Calculations on Cr3MnSn2 in P4mm with PBEsol yield a D(E) averaged from about 0.4 eV below to about 0.4 eV above E_F of 1.067 states/eV per atom. With LAK, we obtain for B2 Fe2 In1 in Cmmm, no. 65 a D(E) averaged from about 0.4 eV below to about 0.4 eV above E_F of 0.394 states/eV per atom and a maximum atom-resolved spin moment of 1.949 μ_B. Calculations on F4 Ta1 in Fmmm, no. 69 with optB86b-vdW yield a D(E) averaged from about 0.4 eV below to about 0.4 eV above E_F of 0.533 states/eV per atom. Calculations on ScCo2BSi in Fmm2 with PBEsol yield a D(E) averaged from about 0.4 eV below to about 0.4 eV above E_F of 0.473 states/eV per atom. Calculations on Hf3 Pb4 Y4 Zr1 in C2/m, no. 12 with PBEsol yield a D(E) averaged from about 0.4 eV below to about 0.4 eV above E_F of 1.121 states/eV per atom, a Voigt–Reuss–Hill shear modulus of 34.26 GPa, a Young's modulus (Voigt–Reuss–Hill average) of 89.42 GPa, a Poisson's ratio (Hill) of 0.305, a longitudinal acoustic velocity (polycrystalline average) of 3.526 km/s and a polycrystalline transverse sound velocity of 1.867 km/s. Calculations on Al1 Co6 P4 in P-6m2, no. 187 with vdW-DF3-opt2 yield a D(E) averaged from about 0.4 eV below to about 0.4 eV above E_F of 0.602 states/eV per atom. Calculations on As2 Cr1 Cu1 Sr1 in F222, no. 22 with r2SCAN+rVV10 yield a D(E) averaged from about 0.4 eV below to about 0.4 eV above E_F of 0.380 states/eV per atom, a spin polarization around the Fermi energy of 90.36 % and a maximum atom-resolved spin moment of 3.187 μ_B. Calculations on C3 Mo4 N1 Ti4 in I4mm, no. 107 with PBEsol yield a D(E) averaged from about 0.4 eV below to about 0.4 eV above E_F of 0.382 states/eV per atom, a Voigt–Reuss–Hill shear modulus of 136.4 GPa, a Young's modulus (Voigt–Reuss–Hill average) of 346.9 GPa, a C11 of 464.2 GPa, a C12 of 101.9 GPa and a C13 of 166.1 GPa.